Calculated properties

When a surface Mo atom (bonded to 10 Mo, and to F of the adsorbate; level with the adsorbate-free surface's top heavy atom; one of 3 alike) beside adsorbed atomic F on clean Mo(110) (surface coverage 0.89 nm⁻²) is calculated with PBEsol ΔSCF on r2SCAN+rVV10 geometries (remark: its lab check passed, but had no case like this), the core-level Mo 3d5/2 binding energy (from the Fermi level, calibrated to one measured line) is 227.81 eV and the core-level Mo 3d5/2 binding-energy shift (relative to the substrate's own line) is -0.09 eV.